Computed values

1. monoclinic TaHfNb₂C₂N₂ (C2/m, no. 12): r2SCAN mean distance from the Nb site to its 6 nearest neighbours 2.248 Å